First-principles data

| crystal | symmetry | system | method | defect formation energy [eV] |
|---|---|---|---|---|
| AcHf4N6 | Cmcm, no. 63 | neutral N vacancy, N-rich | DFT-r2SCAN | 4.0 |
| AgZnInSe3 | C2221, no. 20 | neutral Zn vacancy, Zn-rich | DFT-r2SCAN | 2.9 |
| Li4Cu3Ni3Te2O16 | C2, no. 5 | neutral O vacancy, O-rich | DFT-r2SCAN | 1.1 |
| PbDy4Te3 | Cmmm, no. 65 | neutral Te vacancy, Te-rich | r²SCAN+rVV10 | 4.3 |
| Mn3Pt7 | C2/m, no. 12 | neutral Mn vacancy, Mn-rich | DFT-r2SCAN | 2.5 |
| La2PtCu | Pmc21 | neutral Cu vacancy, Cu-rich | DFT-r2SCAN | 0.6 |
| ordered Mg0.125Zn0.875O | Cm, no. 8 | neutral O vacancy, O-rich | DFT-r2SCAN | 4.1 |
| Ag6SiO4(SO4) | I41/amd, no. 141 | neutral O vacancy, O-rich | DFT-r2SCAN | 2.6 |
| Na2SiO3 | Cmc21, no. 36 | neutral O vacancy, O-rich | HSEsol | 5.9 |
| SrZnNi(PO4)2 | P-1, no. 2 | neutral O vacancy, O-rich | r²SCAN+U | 4.7 |
| Ca4Pd4Si3 | C2/c, no. 15 | neutral Ca vacancy, Ca-rich | DFT-r2SCAN | 2.2 |
| PbMn2F6 | Pnma | neutral Mn vacancy, Mn-rich | r²SCAN+U | 5.1 |
| orthorhombic LaInO3 | Pnma | neutral O vacancy, O-rich | DFT-r2SCAN | 5.0 |
| Sc3InS6 | C2/c, no. 15 | neutral S vacancy, S-rich | DFT-r2SCAN | 2.8 |
| BiMn2O6 | P-31m | neutral O vacancy, O-rich | DFT-r2SCAN | 1.5 |
| Ca3Pd2Zn3 | Cmcm, no. 63 | neutral Zn vacancy, Zn-rich | DFT-r2SCAN | 0.9 |